compound	space group	system	functional	ionisation energy [eV]
MgZn2Se3(100) slab	I-4m2	4.0 Å thick film	PBEsol+D3	6.15
TiSnPtSe6	P312	isolated sheet, number of layers: 4	DFT (LDA)	5.91